## amorphous Ta2O5 with 4.7 OH per nm², reaction O-H* + Ru(tmm)(CO)3 → O-Ru(CO)3(tmm·H)* (Ru(tmm)(CO)3 = tricarbonyl(trimethylenemethane)ruthenium) at a full inhibitor layer of aniline (bound by aniline + OH* → C6H6N* + H2O; 3.9 per nm²), less one molecule per cell,, 1.27 nm² cell, gas at 10 Pa
transition-state theory on rev-vdW-DF2//r2SCAN+rVV10 results
remark: not checked against measurements; one patch of a glass that a learned potential made; the product can fall back, so it assumes a further step that takes 1 s; the slab has a lower form; with estimated vibrations
log10 of the site-normalized net reaction rate in s⁻¹ at 150 °C, with competing channels neglected: -11.5
log10 of the site-normalized net reaction rate in s⁻¹ at 250 °C, with competing channels neglected: -12.1
log10 of the site-normalized net reaction rate in s⁻¹ at 350 °C, with competing channels neglected: -12.4

## Ru(0001) surface covered by disordered RuO$_2$ with 3.8 OH/nm² (Ru native-oxide model), reaction [C2H3O2]* + Ru(tmm)(CO)3 → [C2H3O2]Ru(tmm)(CO)2* + CO (Ru(tmm)(CO)3 = tricarbonyl(trimethylenemethane)ruthenium) at a full inhibitor layer of acetic acid (bound by AcOH + OH* → C2H3O2* + H2O; 3.8 per nm²), 10 Pa gas pressure, 1.57 nm² cell
transition-state theory on r2SCAN+rVV10 results
remark: not checked against measurements; an unconfirmed saddle; one patch of a glass that a learned potential made; with estimated vibrations
log10 of the site-normalized net reaction rate in s⁻¹ at 150 °C, with competing channels neglected: -14.8
log10 of the site-normalized net reaction rate in s⁻¹ at 250 °C, with competing channels neglected: -12.2
log10 of the site-normalized net reaction rate in s⁻¹ at 350 °C, with competing channels neglected: -10.4

## amorphous SiO$_2$ film surface with an areal OH density of 4.1/nm², reaction C7H18NO2Si* + H* → C3H9N + C4H10O2Si* at a full inhibitor layer of (3-aminopropyl)triethoxysilane (bound by APTES + H* → SiC7H18NO2* + C2H6O; 1.4 per nm²), simulation cell cross-section 1.45 nm²
transition-state theory on HSE06-D3(BJ)//r2SCAN+rVV10 results
remark: r2SCAN+rVV10 missed its lab check on layers' densities and losses; a higher saddle may lie on the way; one patch of a glass that a learned potential made; the saddle covers only part of the step; the slab has a lower form
log10 of the site-normalized net reaction rate in s⁻¹ at 150 °C, with competing channels neglected: -15.6
log10 of the site-normalized net reaction rate in s⁻¹ at 250 °C, with competing channels neglected: -9.9
log10 of the site-normalized net reaction rate in s⁻¹ at 350 °C, with competing channels neglected: -6.1
log10 of the site-normalized net reaction rate in s⁻¹ at 450 °C, with competing channels neglected: -3.3

## pristine TiN(100), reaction [C6H6N]* + WCl5 → Cl* + [C6H6N]WCl4 at a full inhibitor layer of aniline (bound by aniline → C6H6N* + ½ H2; 4.5 per nm²), 10 Pa gas pressure, 1.78 nm² cell
transition-state theory on rev-vdW-DF2//r2SCAN+rVV10 results
remark: not checked against measurements; an inhibitor lifts off the surface, over an unknown barrier; from a constrained structure, not a true saddle; in the adsorbed product the ligand only bridges to the surface; its electronic state is in doubt; the adsorbed precursor is ionized, so this holds only at about one per cell; the separated products may be too high; with estimated vibrations
log10 of the site-normalized net reaction rate in s⁻¹ at 250 °C, with competing channels neglected: 4.1
log10 of the site-normalized net reaction rate in s⁻¹ at 400 °C, with competing channels neglected: 4.0
log10 of the site-normalized net reaction rate in s⁻¹ at 550 °C, with competing channels neglected: 3.9